At the rVV10 level, CH$_{3}$N$_{3}$O$_{2}$Se (P$\bar{1}$) shows a lowest Γ-point phonon frequency excluding acoustic modes (imaginary reported as negative) of 51.22 cm-1.

According to rev-vdW-DF2, AgTe2O5 (C2/c) (+1.6% biaxial strain in the (001) plane, other dimensions held) has a DOS within ~0.4 eV of E$_{F}$ of 0.255 states/eV per atom, an E$_{strain}$ of 2.519 meV atom⁻¹ and a mean in-plane stress σ$_{∥}$ (positive = tensile) of 1.855 GPa.

According to r²SCAN+D3(BJ), CoNaCl$_{3}$ (Cmc2$_{1}$) has a volume per atom of 23.8 Å3/atom.

According to rVV10, Ga4Al4Se7S (P3m1) (+4.5% biaxial strain in the (0001) plane, other dimensions held) has an E$_{strain}$ of 32.67 meV atom⁻¹ and a mean in-plane stress σ$_{∥}$ (positive = tensile) of 4.135 GPa.

According to r²SCAN, AgRuF$_{6}$ (R$\bar{3}$) (+2.4% axial strain in the [0001] direction) has a largest atomic spin magnetic moment of 2.107 μ_B.

At the r²SCAN level, CoCuC$_{4}$N$_{4}$Se$_{4}$ (I$\bar{4}$) (remark: doubtful: it includes the strain energy of another functional's geometry) shows a formation enthalpy of 0.26 eV per atom.

According to r²SCAN, AgNi$_{7}$ (Fm$\bar{3}$m) has a mass per unit volume of 9.468 g/cm^3, a mean nearest-neighbour distance of 2.524 Å, a unit-cell parameter a of 7.139 Å and a mean Ni-site bond distance (CN = 12) of 2.524 Å.

At the HSE06 level, CdAuP (P63/mmc) (remark: doubtful: it includes the strain energy of another functional's geometry) shows a formation enthalpy of 0.15 eV per atom.